Calculated properties

- Pca2₁ HfO$_{2}$ with 6.25% Tb on cation sites, compensated by vacancies on 1.56% of O sites, zero external stress, random alloy modelled by one Hf$_{30}$Tb$_{2}$O$_{63}$ SQS: r2SCAN (remark: not checked against measurements; 4f levels left out) calculated energy band gap (counting any defect levels) 3.88 eV
- gaseous Fe(OH)2, name: dihydroxoiron: G0W0@ωB97X-D3(BJ)//ωB97X-D3(BJ) (remark: not checked against measurements) ionization energy of occupied level 1, counted from the highest, degenerate levels grouped 9.3 eV, ionization energy of occupied level 2, counted from the highest, degenerate levels grouped 10.4 eV, ionization energy of occupied level 3, counted from the highest, degenerate levels grouped 11.1 eV, ionization energy of occupied level 4, counted from the highest, degenerate levels grouped 11.2 eV, ionization energy of occupied level 5, counted from the highest, degenerate levels grouped 11.6 eV, ionization energy of occupied level 6, counted from the highest, degenerate levels grouped 12.0 eV
- alpha-SnO (P4/nmm), Na on Sn's site next to interstitial H, charge 0, C1 symmetry, local vibrational mode: the highest of 3, mainly a stretch of O-H: r2SCAN harm. freq. 3375 1/cm, harmonic frequency with the defect's H replaced by D 2457 1/cm, harmonic vibrational frequency with ¹⁸O substituted for ¹⁶O at an O site 0.98 Å from the defect H atom 3363 1/cm
- amorphous indium gallium oxide with an atomic In:Ga ratio of 1:1, O atom (bonded to 1 In and 2 Ga; 3.98 Å from the defect) at interstitial H (charge +1; as a hydroxyl; nearest metals In at 2.4 Å, Ga at 2.4 Å, Ga at 2.5 Å, In at 2.6 Å and In at 3.8 Å): LAK on r2SCAN geometries (remark: such values missed their lab check; a learned potential made the glass) ¹⁷O quadrupole coupling constant (C_Q) 4.82 MHz
- model of the nitrided SiO$_{2}$–4H-SiC(11$\bar{2}$0) interface, N atom (bonded to 3 Si at 1.75 to 1.77 Å; 3.6 Å from the defect's centre; 0.9 Å into the 4H-SiC from the interface) at interstitial H (charge -1; 3.8 Å into the 4H-SiC from the interface) in a stack: r2SCAN ΔSCF on HSE06 geometries (remark: atoms' shifts narrowly missed their lab check; one small model of the interface) N 1s core-level shift (CLS) referenced to the same atom in the defect-free cell -0.48 eV
- substitutional Zr on the Al site at the Σ3 (111)[1$\bar{1}$0] symmetric tilt grain boundary of CsCl-type RhAl, areal solute density 1/0.61 nm⁻²: r2SCAN (remark: not checked against measurements; the fracture surfaces are metastable) Rice-Wang change in work of separation per solute atom, solute at its most stable site on either fracture surface (negative if embrittling) -0.87 eV, Δ(2γ_int), solute at its most stable site on either fracture surface -0.23 J/m^2, solute segregation energy to the free surface of RhAl, substitutional bulk reference, most favourable site on either fracture surface (negative favours segregation) -1.17 eV
- amorphous indium zinc oxide with an atomic In:Zn ratio of 1:1, O atom (bonded to 2 In and 2 Zn; 3.56 Å from the defect) at an O vacancy holding two H (charge 0; as two H on metals; the missing O was bonded to 3 In and 1 Zn; nearest metals Zn at 1.9 Å, In at 2.1 Å, In at 2.2 Å, In at 2.8 Å and In at 3.0 Å): HSE06 on r2SCAN geometries (remark: such values missed their lab check; a learned potential made the glass) ¹⁷O quadrupole coupling constant (C_Q) 2.23 MHz
- N out-diffusion at the stepped Ru(10$\bar{1}$5) surface, 1.0 × 10¹⁴ N atoms/cm², migration from the most favorable site 2.15–4.3 Å deep to the most favorable one no deeper than 2.15 Å: rev-vdW-DF2 + harmonic transition-state theory (remark: this method missed its lab check) log10 k (k in s⁻¹) at 200 °C 0.9, log10 k (k in s⁻¹) at 300 °C 3.0, log10 k (k in s⁻¹) at 400 °C 4.5
- shorted capacitor of tetragonal (P4mm) BaTiO$_{3}$ (001) on SrO-ended SrRuO$_{3}$(001) and under Pt(001), slab of 17 cation planes, TiO$_{2}$-terminated, cubic perovskite SrRuO$_{3}$ and fcc Pt strained to fit the film, sharp single-domain model, P directed toward the bottom interface: r2SCAN+rVV10 (remark: not checked against measurements; sensitive to spin; a band edge is near the Fermi level in r2SCAN+rVV10, so carriers may spill into the film) out-of-plane electric field E$_{z}$ inside the film (negative if antiparallel to P) -0.6 MV/cm
- the transition state for diffusion of O into the Ni-terminated δ-Ni2Si(100) surface, axes b < a < c, 1.9 O atoms/nm², between its most stable site on the surface and that up to 2.15 Å deep: rev-vdW-DF2 lower of the two O vibrational frequencies perpendicular to the path (host atoms fixed) 289 1/cm, vibrational wavenumber of O in the frozen host (upper of two modes normal to the path) 402 1/cm
- reaction Ni(iPr-amd)* → Ni* + iPr-amd* on Ni/Si-terminated NiSi(010) (axes b < a < c), iPr-amd: N,N'-diisopropylacetamidinate: harmonic transition-state theory on RPBE//rev-vdW-DF2 (remark: may include a sideways shift of the top layer, which this method favours) log10 k$_{f}$(200 °C) in s⁻¹ -0.5, log10 k$_{f}$(300 °C) in s⁻¹ 1.9, log10 k$_{f}$(400 °C) in s⁻¹ 3.5
- (110) surface of tungsten, initially bare, with 4.7 oxygen atoms added per square nanometer, recoil ejection of WO2 from the surface, collective kick of the WO$_{2}$ unit (shared ligands in) along the surface normal, outward, 10 W–W and 4 O–W bonds to the surface, W at −1.15 Å relative to the highest atom, 0.85 nm² cell, 0 K, one 14.04 eV trajectory: r2SCAN molecular dynamics potential energy change at 197.74 fs 11.15 eV, potential energy change at 239.72 fs 10.84 eV, potential energy change at 308.58 fs 11.68 eV
- CH$_{3}$CH(CH$_{3}$)OH on Ir(111) in the presence of preadsorbed acac (3.1 ligands/nm²), 1.61 nm² cell, acac: acetylacetonate: optB88-vdW//rev-vdW-DF2 (remark: the same calculation in rev-vdW-DF2 missed its lab check on clean surfaces; the layer has a lower arrangement that the search missed; the search may have missed a lower arrangement of the layer) adsorbate binding energy (negative = attractive) -0.55 eV
- reactant complex of the gas-phase ligand exchange Ni(dmap)2 + AlH3 → NiH(dmap) + AlH2(dmap), singlet; dmap: 1-dimethylamino-2-propoxide: ωB97X-D3(BJ) (remark: spin-contaminated) interatomic distance R(Ni-O) for the bond cleaved during the reaction 1.97 Å, Mayer bond order of the Ni–O bond broken in the reaction 0.87, interatomic distance R(Al-H) for the bond cleaved during the reaction 1.65 Å, Mayer bond order of the Al–H bond broken in the reaction 0.78, Ni–H distance (bond formed in the reaction) 2.08 Å, Mayer bond order of the Ni–H bond formed in the reaction 0.21
- [Ce(C$_{2}$O$_{4}$)$_{2}$(H$_{2}$O)$_{5}$](aq), capped square antiprismatic, singlet, ligand bound by 4 carboxyl O; ligand, in any protonation state: oxalate: B3LYP-D4/C-PCM with no outer waters shortest distance from Ce to a coordinated carboxyl O atom 2.314 Å, longest Ce–O(carboxyl) bond length 2.338 Å, r$_{min}$(Ce–O$_{water}$) 2.531 Å, d$_{max}$(Ce–OH2) 2.575 Å
- V_Ga near the SiO$_{2}$/(1$\bar{1}$00)-oriented GaN interface, 6.3 Å into the GaN from interface 1, site bonded to 4 N: r2SCAN (remark: one site in one model; the defect moves or rebonds away from this site; a broken-symmetry spin state; the same calculation in HSE06 missed its lab check) U_eff = E(q+1) + E(q−1) − 2E(q) at q = +2 -0.41 eV, U_eff = E(q+1) + E(q−1) − 2E(q) at q = +1 0.09 eV
- rutile SnO$_{2}$ (P4$_{2}$/mnm, no. 136), Cd$_\text{Sn}$, charge 0, spin 1, about D2h symmetry, nucleus: Cd with 6 O at 2.12 to 2.15 Å, part of the defect, 2.15 Å from the atom with the most spin: r2SCAN on HSE06 geometries (remark: the isotropic part lacks core polarization) ¹¹¹Cd isotropic hyperfine coupling constant 325 MHz, anisotropic ¹¹¹Cd hyperfine coupling constant b (A∥ = a + 2b) 6.52 MHz
- interstitial O near the interface of Al2O3 on Ga-terminated GaAs(001), 2.4 Å into the GaAs from interface 2, the lower cation-terminated (001) face of GaAs against Al2O3, bonded to 1 As + 1 Ga at charge 0, bonded to 4 Ga at charge -2: HISS (remark: one site in one model; shallow levels aren't counted) defect charge q stable over the whole GaAs bandgap 0.00 e
- splitting of CCHCHC(O)CCHCHC* into co-products CCHCHCO* and CCHCHC* on the (111) face of platinum: optB88-vdW//rev-vdW-DF2 (remark: the same calculation in rev-vdW-DF2 missed its lab check) transition-state energy relative to the adsorbed reactant 0.94 eV
- amorphous InGaZnO$_{4}$ surface with 6.9 OH groups per nm², band of the O-H stretch of weakly hydrogen-bonded OH bonded to Ga (one mode per cell) at the reacting site after the step O-ZrCl3* + H2O → O-ZrCl2(OH)* + HCl (earlier: ZrCl4 binds at O-H and loses Cl as HCl), simulation cell of 1.2 nm²: rev-vdW-DF2 (remark: one small patch, and a learned potential made the glass; other bonds also changed, which the equation doesn't show; the product may have lower forms) average bond length for the stretching mode 0.978 Å
- zincblende BP, Pt$_\text{B}$: DD-RSH-CAM free-to-bound emission linewidth at 300 K (electron capture in charge state +1) 0.21 eV
- clean Ge(001)-2×1, band of the antisymmetric P-H stretch of PH2 bonded to Ge (one mode per cell) at the reacting site after the step PH3(g) → PH2* + H* (at the two atoms of one dimer (bare Ge and bare Ge)), 2.6 nm² cell: rev-vdW-DF2 (remark: the product may have lower forms) harm. freq. 2265 1/cm
- an O vacancy near the interface of amorphous La2O3 on amorphous SiO2, 1.2 Å into the amorphous SiO2 from interface 1, total charge 0, reaction: Si-Si + HF → Si-F + H-Si: r2SCAN+rVV10 + transition-state theory with a kT/h prefactor (remark: one path at one site in one model; may include a change elsewhere in the stack; not checked against measurements) base-10 logarithm of the zero-point-corrected forward rate in s⁻¹ at 125 °C -4.6, base-10 logarithm of the zero-point-corrected forward rate in s⁻¹ at 400 °C 2.8
- monoclinic HfO2 (P21/c), Rh on Hf's site, charge -2, spin 1/2, about C1 symmetry, nucleus: O with 3 Hf at 2.08 to 2.14 Å, 2.54 Å from the atom with the most spin: PBEsol on HSE06 geometries isotropic ¹⁷O hyperfine constant A$_{iso}$ -38.6 MHz, ¹⁷O dipolar hyperfine coupling T (A∥ = a$_{iso}$ + 2T) -5.23 MHz, spin density integrated over the atom's Voronoi cell 0.045 electrons
- amorphous In-Ga-Zn oxide (In:Ga:Zn = 1:4:1), O atom (bonded to 3 Ga; 3.98 Å from the defect) at an O vacancy (charge +2; the missing O was bonded to 2 Ga and 1 Zn; nearest metals Ga at 2.1 Å, Ga at 2.4 Å, Ga at 2.8 Å, Ga at 3.0 Å and Zn at 3.2 Å): LAK on r2SCAN geometries (remark: such values missed their lab check; a learned potential made the glass) ¹⁷O quadrupole coupling constant (C_Q) 5.08 MHz
- β-Ga2O3 (C2/m), N on O's site next to Sn on Ga's site, charge +1, spin 1/2, on the Ga site with 6 O at a mean 2.00 Å and the O site with 3 Ga at a mean 1.87 Å, about Cs symmetry, nucleus: Ga with 4 O at 1.82 to 1.89 Å, 3.46 Å from the atom with the most spin, mean of 2 alike: PBEsol on HSE06 geometries (remark: the isotropic part lacks core polarization) A$_{iso}$(⁶⁹Ga) -10.9 MHz, b(⁶⁹Ga) (axial hf term, A∥ = a + 2b) 0.42 MHz
- tetragonal P42/nmc Hf$_{0.5}$Zr$_{0.5}$O$_{2}$ with Be substituting 3.12% of the cation sites and charge-compensating vacancies on 1.56% of the O sites, epitaxial constraint: polar phase (111), biaxial strain +2%, orientation of lowest energy for this phase, 1 SQS, Zr$_{16}$Hf$_{15}$BeO$_{63}$: HSE06 on r2SCAN+rVV10 geometries (remark: the same calculation in r2SCAN+rVV10 missed its lab check; the tetragonal cell is distorted, and is tetragonal only on average) ΔE vs. polar Pca21 film -0.6 meV per formula unit
- B impurity at the Ru(0001)/Ti(0001) CSL interface, solute on the most open Ru site, 1.01 nm² per solute atom, 16:13 surface-cell match, 13.9° rotation, Ti strain 2.2% and 2.2%: r2SCAN (remark: not checked against measurements; an idealized interface, with no sites tried inside the Ti) energy change on moving the solute from an interstitial site in bulk Ru to the segregation site -0.88 eV
- Ge (Fd-3m) doped with 1.56 at.% substitutional Mg (6.8×10²⁰ cm⁻³), periodic neutral impurities, r2SCAN lattice of the undoped host, spin-orbit coupling neglected, conduction band minimum taken at the L point: LAK on r2SCAN geometries (remark: the same calculation in HSE06 missed its lab check) calculated ΔE$_{g}$ on doping (host-like band edges) -0.150 eV
- Sb/Ta(110), single adatom at a close-packed step: transition-state theory on RPBE with PBEsol's prefactor (remark: the same calculation in r2SCAN+rVV10 missed its lab check on barriers) k$_{terrace}$ per path for hopping (T = 25 °C) 1e+06 s⁻¹, k$_{terrace}$ per path for hopping (T = 100 °C) 1.8e+07 s⁻¹, k$_{terrace}$ per path for hopping (T = 250 °C) 4.9e+08 s⁻¹, k$_{terrace}$ per path for hopping (T = 400 °C) 3e+09 s⁻¹
- wurtzite GaN (P6$_{3}$mc, no. 186), Cd$_\text{Ga}$–As$_\text{N}$, net charge +1 e: r2SCAN (remark: such values missed their lab check) mean initial-state N 1s binding energy shift of 3 atoms at 2.6 Å from the defect centre, relative to the pristine crystal 0.27 eV, N 1s XPS binding energy shift from the pristine host (initial-state approximation, one atom 3.9 Å away from the defect center) 0.69 eV, mean initial-state N 1s binding energy shift of 3 atoms at 4.3 Å from the defect centre, relative to the pristine crystal 0.63 eV
- m-ZrO$_{2}$, Ga$_\text{Zr}$–F$_\text{O}$, charge +1, spin 1/2, on the O site with 3 Zr at a mean 2.09 Å, about C1 symmetry, nucleus: Zr with 7 O at 2.04 to 2.33 Å, 2.33 Å from the atom with the most spin: HSE06 (remark: a lower, rearranged state exists; the isotropic part is numerically unsure by about 3 MHz; the isotropic part lacks core polarization) ⁹¹Zr principal hyperfine coupling constant of smallest magnitude 6.70 MHz, intermediate-magnitude principal value of the ⁹¹Zr hyperfine tensor 7.14 MHz, zirconium-91 principal hyperfine coupling (largest in magnitude) 8.07 MHz